Y3Au2Zn4 (C2/m) by DFT-r2SCAN -> D(E_F) with spin-orbit interaction 0.63 per eV per atom